Crystal, System, Functional, Result
second transition state in the aqueous cleavage of the Ge-Ge bond of Ge(GeH3)3-GeH3 (a cluster model of germanium) by HF with H3O⁺, "3 further explicit waters, etchant at 1 mol/L, its parts already together, dissociative path; at this point: Ge-F forms and 2 H transfers", B3LYP-D4/C-PCM, length of the Ge–Ge bond to the leaving group 3.253 Å; absolute value of the imaginary frequency 37 1/cm; length of the partially formed Ge-F bond 3.144 Å; entering group–reaction centre–leaving group angle 141 °
the transition state in the aqueous oxidation of the Ge-Ge bond of Ge(SiH3)2(OH)-GeH3 (a cluster model of SiGe) by H2O2, "3 further explicit waters, etchant at 1 mol/L, one-step oxidation; at this point: 2 Ge-O bonds form, Ge-Ge breaks and O-O breaks", B3LYP-D4/C-PCM, length of the Ge–Ge bond to the leaving group 2.520 Å; absolute value of the imaginary frequency 355 1/cm; length of the partially formed Ge-O bond 2.166 Å; entering group–reaction centre–leaving group angle 65 °
intermediate in the aqueous cleavage of the Ge-Ge bond of GeH2(OH)-GeH3 (a cluster model of germanium) by HF2⁻ with NH4⁺, "3 further explicit waters, etchant at 1 mol/L, its parts already together, direct path with no adduct; at this point: with the bond broken and a new group on the center", B3LYP-D4/C-PCM, length of the Ge–Ge bond to the leaving group 4.381 Å; length of the new Ge-F bond 1.815 Å; angle of the new bond relative to the bond to the leaving group 93 °
second intermediate in the aqueous cleavage of the Ge-Ge bond of GeH2(GeH3)-GeH3 (a cluster model of germanium) by F⁻, "2 further explicit waters, etchant at 1 mol/L, direct path with no adduct; at this point: with the bond broken and a new group on the center", B3LYP-D4/C-PCM, length of the Ge–Ge bond to the leaving group 4.547 Å
first transition state in the aqueous cleavage of the Ge-Ge bond of GeH2(OH)-GeH3 (a cluster model of germanium) by water (helped by H3PO4), "3 further explicit waters, etchant at 1 mol/L, direct path with no adduct; at this point: Ge-O forms, Ge-Ge breaks and H transfer", B3LYP-D4/C-PCM, length of the Ge–Ge bond to the leaving group 3.339 Å; absolute value of the imaginary frequency 64 1/cm; length of the partially formed Ge-O bond 1.839 Å; entering group–reaction centre–leaving group angle 172 °
the third transition state in the aqueous cleavage of the Ge-Ge bond of Ge(GeH3)(OH)2-GeH3 (a cluster model of germanium) by F⁻, "no further explicit waters, etchant at 1 mol/L, associative path; at this point: H transfer", B3LYP-D4/C-PCM, length of the Ge–Ge bond to the leaving group 4.081 Å; absolute value of the imaginary frequency 1371 1/cm
third transition state in the aqueous cleavage of the Ge-Ge bond of Ge(OH)3-GeH3 (a cluster model of germanium) by water (helped by H3PO4), "3 further explicit waters, etchant at 1 mol/L, associative path; at this point: Ge-O breaks", B3LYP-D4/C-PCM, length of the Ge–Ge bond to the leaving group 2.454 Å; absolute value of the imaginary frequency 59 1/cm